Simulation summary

We ran r²SCAN on an O atom (bonded to 2 In and 1 Zn; 3.30 Å from the defect) at an O vacancy (charge 0; the missing O was bonded to 3 In and 1 Zn; nearest metals In at 1.5 Å, In at 2.0 Å, Zn at 2.8 Å, In at 2.8 Å and In at 3.3 Å) in amorphous InGaZnO4 of low density (5.24 g/cm³) (remark: such values missed their lab check; a learned potential made the glass) and found that its ¹⁷O QCC (C_Q) is 4.38 MHz and its asymmetry parameter of the nuclear quadrupole interaction is 0.35.